Calculated properties

| Formula | Space group | System | Method | Remark | γ_surf [J m-2] |
|---|---|---|---|---|---|
| CuRu₄Nb₃ | I4/mmm, #139 | (100) slab, slab thickness = 8.8 Å | HSE06 hybrid DFT | doubtful: it includes the strain energy of another functional's geometry | 2.70 |
| GaCd₂AgSe₄ | Cm, #8 | (010) slab, slab thickness = 10.4 Å | SevenNet-0 (machine-learned potential) | - | 0.18 |
| In₂Ag₁₃ | P1̄, #2 | (110) slab, slab thickness = 7.8 Å | HSE06 hybrid DFT | doubtful: it includes the strain energy of another functional's geometry | 0.93 |
| Sn₃AuCa₃Ge₂ | P6̄2m, #189 | (101̄0) slab, slab thickness = 13.0 Å | DFT (PBEsol) | - | 0.62 |
| InAl2NP2 | I-4m2 | (100) surface, 7.5 Å film | r2SCAN+SOC | - | 0.75 |
| RhFe₄Ti₅ | P4/mmm, #123 | (110) slab, slab thickness = 6.2 Å | DFT (PBEsol) | - | 2.63 |
| AlTi₂ | Pnma, #62 | (100) slab, slab thickness = 10.2 Å | MS-B86bl | doubtful: it includes the strain energy of another functional's geometry | 2.03 |
| AgYCaS₃ | P2₁/m, #11 | (100) slab, slab thickness = 21.9 Å | HISS | doubtful: it includes the strain energy of another functional's geometry | 0.90 |
| Cu₂Co₅ | R3̄m, #166 | (112̄0) slab, slab thickness = 3.7 Å | DFT (PBEsol) | - | 2.62 |
| Lu2O3 | R-3c | (0001) surface, 4.9 Å film | MACE-MPA-0 (machine-learned potential) | - | 1.48 |
| Mo₃N₂ | R3̄m, #166 | (101̄1) slab, slab thickness = 7.3 Å | r2SCAN+rVV10 | - | 3.04 |
| Al₂Cu₃Au | I4₁/amd, #141 | (001) slab, slab thickness = 11.5 Å | BLYP | doubtful: it includes the strain energy of another functional's geometry | 1.20 |
| ordered PbSe₀.₄Te₀.₆ | Immm, #71 | (100) slab, slab thickness = 8.9 Å | DFT-LDA | doubtful: it includes the strain energy of another functional's geometry | 0.41 |
| CuAgCs₂O₄ | Amm2, #38 | (010) slab, slab thickness = 10.4 Å | SevenNet-0 (machine-learned potential) | - | 0.15 |
| In₂Mg₆N | Fm3̄m, #225 | (111) slab, slab thickness = 20.4 Å | DFT (PBEsol) | - | 0.66 |
| ordered In₀.₄Ga₀.₆Sb | I4̄m2, #119 | (100) slab, slab thickness = 6.7 Å | DFT (PBEsol) | - | 0.52 |
| Rh | R3̄m, #166 | (0001) slab, slab thickness = 19.6 Å | rev-vdW-DF2 | doubtful: it includes the strain energy of another functional's geometry | 2.36 |
| Sc₃S₂ | R3̄m, #166 | (112̄0) slab, slab thickness = 3.6 Å | HSE06 hybrid DFT | doubtful: it includes the strain energy of another functional's geometry | 1.20 |
| HfSc₃C₂S₂ | P3m1, #156 | (112̄0) slab, slab thickness = 8.5 Å | HISS | doubtful: it includes the strain energy of another functional's geometry | 2.07 |
| Pt₅Cr | Cmmm, #65 | (010) slab, slab thickness = 5.8 Å | HSE06 hybrid DFT | doubtful: it includes the strain energy of another functional's geometry | 1.79 |
| Pt₈Ru | I4/mmm, #139 | (110) slab, slab thickness = 5.9 Å | DFT (PBEsol) | - | 2.12 |
| CuAg | P4/nmm, #129 | (101) slab, slab thickness = 8.3 Å | HSE06 hybrid DFT | doubtful: it includes the strain energy of another functional's geometry | 1.07 |
| Hf₄C₂AsS | P6̄m2, #187 | (112̄0) slab, slab thickness = 8.4 Å | optB88-vdW | doubtful: it includes the strain energy of another functional's geometry | 2.48 |
| CoFe₂ | P3̄m1, #164 | (101̄0) slab, slab thickness = 3.4 Å | SevenNet-l3i5 (machine-learned potential) | doubtful | 2.28 |